Simulation summary

We ran GAM on Ga5P2AsSb2 [I-4m2] and found that its volume per atom is 25.6 A^3/atom. When CdPbSn2Te4 [P2/m] is calculated with hybrid DFT (HSE06), the volume per atom is 31.7 A^3/atom. When BaBrClH4O2 [Cm] is calculated with DFT-PBEsol, the volume per atom is 22.3 A^3/atom. We ran DFT-PBEsol on AsBiCd2Sb2Sn2 [C2] and found that its volume per atom is 33.2 A^3/atom. When CGeSi2 [P-4m2] (at p = 7.5 GPa) is calculated with GFN1-xTB (tight binding), the volume per atom is 15.5 A^3/atom. When MoPdTi2 [P4/mmm] is calculated with PET-MAD-S 1.6 (machine-learned potential), the volume per atom is 15.7 A^3/atom. We ran DFT-PBEsol on AuIn2Ti [P4/mmm] (ε_[001] = -2.4%, uniaxial) and found that its volume per atom is 18.6 A^3/atom. When ClScSe [Pmmn] is calculated with SevenNet-l3i5+D3(BJ) (machine-learned potential), the volume per atom is 24.2 A^3/atom. When As7BGa5In [R3m] is calculated with PET-OMAD-S+D3(BJ) (machine-learned potential), the volume per atom is 21.4 A^3/atom. When MoV4 [R-3m] (at p = 16 GPa) is calculated with DFT (r2SCAN), the volume per atom is 12.8 A^3/atom. We ran DFT (LDA) on Ge5N8Sn [F-43m] (ε_biax = -0.8% in the (001) plane) and found that its volume per atom is 10.1 A^3/atom. We ran DFT (LDA) on Mg2AuN [R3m] and found that its volume per atom is 13.9 A^3/atom.